First-principles data

Compound & Case & Theory & Remark & Length of the shortest aluminum–ruthenium bond [Å] & Maximum Al–Ru bond length [Å] & Smallest bond length d(Al–Al) [Å] & Al-Al bond length (max) [Å] & Length of the Al-F bond to the adsorbed species [Å] \\
\hline
clean (110)-oriented RuAl surface & surface Al atom (bonded to 6 Ru and 3 Al, and to F of the adsorbate; level with the adsorbate-free surface's top heavy atom) beside reacted MoF6 (split into F5Mo (on Al and Ru) and F (on Al and Ru)), adsorbed at an areal density of 1.00/nm² & r2SCAN+rVV10 & other products may be lower & 2.48 & 2.80 & 2.85 & 2.96 & 1.76 \\